Simulation summary

r2SCAN gives bcc Mo symmetric tilt Σ9 (114)/[1-10] GB with Cl solute (most favorable interstitial site, 1 solute per 0.84 nm² of boundary) (remark: this method missed its lab check) an E_seg relative to a substitutional site in bulk Mo (negative if bound) of -2.60 eV.